Calculated properties

compound & symmetry & theory & remark & highest optical phonon frequency at Γ [1/cm] \\
\hline
In5NAs4 & I-4m2 & PET-OMat-S (machine-learned potential) & without LO-TO splitting & 356 \\
trigonal SnSi₅C₆ & #156 & PET-OMat-S (machine-learned potential) & without LO-TO splitting & 906 \\